DFT results

YbRe2O8 [P-3m1] / r²SCAN+rVV10 / m_h* (ab plane): 22 mₑ